Simulation summary

Compound & Case & Theory & Remark & Initial-state O 1s binding-energy shift (relative to its element's mean in the defect-free film) [eV] & Initial-state O 1s binding-energy shift (relative to the same atom without the defect) [eV] \\
\hline
amorphous InGaZnO4 & O atom (neighbours Zn at 1.94 Å (which has 5 O), Zn at 2.00 Å (4 O), In at 2.06 Å (5 O), Zn at 2.20 Å (6 O); 3.27 Å from the defect) at an O vacancy holding one H (charge -1; as H on metal; the missing O was bonded to 3 In and 1 Ga; nearest metals In at 2.1 Å, In at 2.3 Å, Ga at 2.4 Å, In at 2.6 Å and Ga at 3.7 Å) & r²SCAN & not checked against measurements; a learned potential made the glass; metals trap two of the electrons, and in HSE06 such forms are almost never as stable as charge +1; without the cell's charged background, about 0.2 eV higher per unit of positive charge; with the core hole its sign may differ & -0.59 & -0.96 \\